* MnK$_{2}$GeF$_{6}$ (No. 148): DFT-r2SCAN (remark: doubtful: two programs disagree under PBEsol) electron band mass 0.97 m0
* C$_{7}$H$_{5}$Br$_{2}$NO$_{2}$ (No. 2), -3% uniaxial strain along [001]: HSE06+D3(BJ) electron band mass 5.10 m0
* CsPo (Pbam), +3% biaxial strain in the (001) plane: DFT-r2SCAN electron band mass 0.81 m0
* NaKRbP (No. 186): DFT-PBEsol electron band mass 0.12 m0